formula & system & functional & remark & result \\
\hline
the aqueous cleavage of the Si-O bond of SiF3-OSi(OH)F2 (a cluster model of SiO2) by F⁻ & 3 further explicit waters, etchant at 1 mol/L, associative path & ωB97M-V/SMD//B3LYP-D4 & this method missed its lab check; the change with temperature is unreliable & Gibbs energy barrier at 80 °C (largest rise from the reactants or any minimum reached first) 40.4 kJ/mol; log10 of the Eyring rate per bond in s⁻¹ (80 °C, 1 mol/L of etchant) 6.9 \\
the aqueous cleavage of the Si-O bond of SiF3-OB(OH)2 (a cluster model of borosilicate glass) by acid hydrolysis with H3O⁺ & 3 further explicit waters, etchant at 1 mol/L, associative path & ωB97M-V/SMD//B3LYP-D4 & this method missed its lab check; the change with temperature is unreliable; a lower path may exist; probably too high, as the hydronium must stay beside the bond & Gibbs energy barrier at 80 °C (largest rise from the reactants or any minimum reached first) 76.2 kJ/mol; log10 of the Eyring rate per bond in s⁻¹ (80 °C, 1 mol/L of etchant) 1.6; Gibbs energy barrier at 160 °C (largest rise from the reactants or any minimum reached first) 91.9 kJ/mol; log10 of the Eyring rate per bond in s⁻¹ (160 °C, 1 mol/L of etchant) 1.9 \\
aqueous H$_2$O$_2$/F⁻ oxidation of the Si-Ge bond in a Si(GeH$_3$)(OH)$_2$-GeH$_3$ cluster representing SiGe & multi-step oxidation pathway, 3 extra explicit waters, 1 mol L⁻¹ pre-associated etchant & ωB97M-V/SMD//B3LYP-D4 & this method missed its lab check; the change with temperature is unreliable; ωB97M-V's barriers for Ge and SiGe are far above those from measured etch rates & Gibbs energy barrier at 80 °C (largest rise from the reactants or any minimum reached first) 58.9 kJ/mol; log10 of the Eyring rate per bond in s⁻¹ (80 °C, 1 mol/L of preassociated etchant) 4.2 \\
aqueous cleavage of the Si-O bond of Si(OH)3-OCH3 (a cluster model of deposited SiO2) by HF with H3O⁺ & associative mechanism, 3 additional explicit waters, preformed etchant complex at 1 mol/L & ωB97M-V/SMD//B3LYP-D4 & this method missed its lab check; the change with temperature is unreliable & Gibbs energy barrier at 80 °C (largest rise from the reactants or any minimum reached first) 67.1 kJ/mol; log10 of the Eyring rate per bond in s⁻¹ (80 °C, 1 mol/L of preassociated etchant) 2.9 \\
aqueous cleavage of the Si-O bond of SiF3-OAs(OH)2 (a cluster model of arsenic-doped oxide) by F⁻ & 3 additional explicit H₂O, etchant at 1 mol L⁻¹, associative reaction path & ωB97M-V/SMD//B3LYP-D4 & this method missed its lab check; the change with temperature is unreliable & Gibbs energy barrier at 80 °C (largest rise from the reactants or any minimum reached first) 42.1 kJ/mol; log10 of the Eyring rate per bond in s⁻¹ (80 °C, 1 mol/L of etchant) 6.6 \\
aqueous cleavage of the Hf-O bond of Hf(OH)3-OY(OH)2(H2O) (a cluster model of doped or mixed HfO2) by water & hydrolyzed in pure water, 3 more waters included explicitly & ωB97M-V/SMD//B3LYP-D4 & this method missed its lab check; the change with temperature is unreliable; the metal has fewer neighbors than in many solids, so may react far more easily than its film; the metal may hold too few waters; ωB97M-V's barriers on metals are below measured ones; forms with a further bridge, which can be much lower, were left out & Gibbs energy barrier at 80 °C (largest rise from the reactants or any minimum reached first) 63.4 kJ/mol; log10 of the Eyring rate per bond in s⁻¹ (80 °C, in pure water) 3.5; Gibbs energy barrier at 160 °C (largest rise from the reactants or any minimum reached first) 66.3 kJ/mol; log10 of the Eyring rate per bond in s⁻¹ (160 °C, in pure water) 5.0 \\
aqueous-phase hydrolysis of the Ga-N linkage by water in the Ga(OH)$_2$(H$_2$O)-NH$_2$ cluster representing GaN & hydrolyzed in pure water, 3 more waters included explicitly & ωB97M-V/SMD//B3LYP-D4 & this method missed its lab check; the change with temperature is unreliable; the metal has fewer neighbors than in many solids, so may react far more easily than its film; the metal may hold too few waters; ωB97M-V's barriers on metals are below measured ones & Gibbs energy barrier at 80 °C (largest rise from the reactants or any minimum reached first) 57.6 kJ/mol; log10 of the Eyring rate per bond in s⁻¹ (80 °C, in pure water) 4.4; Gibbs energy barrier at 160 °C (largest rise from the reactants or any minimum reached first) 70.7 kJ/mol; log10 of the Eyring rate per bond in s⁻¹ (160 °C, in pure water) 4.4 \\
peracetic acid oxidation of the Ge–Ge bond of the Ge model cluster Ge(GeH$_3$)F$_2$–GeH$_3$ in water & with 3 extra water molecules treated explicitly, 1 mol L⁻¹ etchant, oxidation via a multistep mechanism & ωB97M-V/SMD//B3LYP-D4 & this method missed its lab check; the change with temperature is unreliable; ωB97M-V's barriers for Ge and SiGe are far above those from measured etch rates & Gibbs energy barrier at 80 °C (largest rise from the reactants or any minimum reached first) 123.2 kJ/mol; log10 of the Eyring rate per bond in s⁻¹ (80 °C, 1 mol/L of etchant) -5.4 \\
water-induced Si–Br scission in SiH$_3$-Br under aqueous conditions & associative mechanism, in pure water, 3 extra water molecules treated explicitly & ωB97M-V/SMD//B3LYP-D4 & this method missed its lab check; the change with temperature is unreliable; rough, as its top isn't a saddle & Gibbs energy barrier at 80 °C (largest rise from the reactants or any minimum reached first) 27.2 kJ/mol; log10 of the Eyring rate per bond in s⁻¹ (80 °C, in pure water) 8.8; Gibbs energy barrier at 160 °C (largest rise from the reactants or any minimum reached first) 35.7 kJ/mol; log10 of the Eyring rate per bond in s⁻¹ (160 °C, in pure water) 8.6 \\
Si-Si bond cleavage in SiH$_2$F-SiH$_3$ (a cluster model of silicon) by HF$_2$⁻ in aqueous solution & 3 additional explicit H₂O, etchant at 1 mol L⁻¹, associative reaction path & ωB97M-V/SMD//B3LYP-D4 & this method missed its lab check; the change with temperature is unreliable & Gibbs energy barrier at 80 °C (largest rise from the reactants or any minimum reached first) 74.4 kJ/mol; log10 of the Eyring rate per bond in s⁻¹ (80 °C, 1 mol/L of etchant) 1.9 \\
aqueous-phase peracetic acid oxidation of the Si-Ge bond in a SiH(GeH$_3$)(SiH$_3$)-GeH$_3$ cluster representing SiGe & concerted oxidation with 3 additional explicit waters, etchant concentration 1 mol L⁻¹ & ωB97M-V/SMD//B3LYP-D4 & this method missed its lab check; the change with temperature is unreliable; ωB97M-V's barriers for Ge and SiGe are far above those from measured etch rates & Gibbs energy barrier at 80 °C (largest rise from the reactants or any minimum reached first) 131.8 kJ/mol; log10 of the Eyring rate per bond in s⁻¹ (80 °C, 1 mol/L of etchant) -6.6 \\
the aqueous cleavage of the Ge-O bond of Ge(OH)3-OGeH3 (a cluster model of GeO2) by OH⁻ & 3 further explicit waters, etchant at 1 mol/L, associative path & ωB97M-V/SMD//B3LYP-D4 & this method missed its lab check; the change with temperature is unreliable & Gibbs energy barrier at 80 °C (largest rise from the reactants or any minimum reached first) 41.0 kJ/mol; log10 of the Eyring rate per bond in s⁻¹ (80 °C, 1 mol/L of etchant) 6.8 \\
aqueous-phase acidic hydrolysis of the silicon–nitrogen bond by H$_3$O⁺ in silicon nitride modeled as the Si(OH)$_3$-NH$_2$ cluster & 2 additional explicit H₂O, etchant at 1 mol L⁻¹, associative reaction path & ωB97M-V/SMD//B3LYP-D4 & this method missed its lab check; the change with temperature is unreliable; ωB97M-V's Si-N barriers are far below those from measured etch rates & Gibbs energy barrier at 80 °C (largest rise from the reactants or any minimum reached first) 32.0 kJ/mol; log10 of the Eyring rate per bond in s⁻¹ (80 °C, 1 mol/L of etchant) 8.1; Gibbs energy barrier at 160 °C (largest rise from the reactants or any minimum reached first) 31.8 kJ/mol; log10 of the Eyring rate per bond in s⁻¹ (160 °C, 1 mol/L of etchant) 9.1 \\
Si–O bond cleavage in SiF$_3$-OSiH$_3$ (SiO$_2$ cluster model) by HF with HCl in aqueous solution & associative mechanism, 3 additional explicit waters, preformed etchant complex at 1 mol/L & ωB97M-V/SMD//B3LYP-D4 & this method missed its lab check; the change with temperature is unreliable & Gibbs energy barrier at 80 °C (largest rise from the reactants or any minimum reached first) 50.6 kJ/mol; log10 of the Eyring rate per bond in s⁻¹ (80 °C, 1 mol/L of preassociated etchant) 5.4 \\
cleavage of the Ge-O bond in the Ge model cluster GeH$_2$(GeH$_3$)-OH by aqueous HF & 3 additional explicit H₂O, etchant at 1 mol L⁻¹, associative reaction path & ωB97M-V/SMD//B3LYP-D4 & this method missed its lab check; the change with temperature is unreliable & Gibbs energy barrier at 80 °C (largest rise from the reactants or any minimum reached first) 76.1 kJ/mol; log10 of the Eyring rate per bond in s⁻¹ (80 °C, 1 mol/L of etchant) 1.6 \\
the aqueous cleavage of the Ge-Si bond of Ge(OSiH3)(SiH3)2-SiH3 (a cluster model of SiGe under its native oxide) by F⁻ & 3 further explicit waters, etchant at 1 mol/L, associative path & ωB97M-V/SMD//B3LYP-D4 & this method missed its lab check; the change with temperature is unreliable; ωB97M-V's barriers for Ge and SiGe are far above those from measured etch rates & Gibbs energy barrier at 80 °C (largest rise from the reactants or any minimum reached first) 155.9 kJ/mol; log10 of the Eyring rate per bond in s⁻¹ (80 °C, 1 mol/L of etchant) -10.2 \\